With PBEsol, we obtain for wurtzite cadmium oxide (-1% [11-20] uniaxial strain) a mean ε_trans of 0.468 %.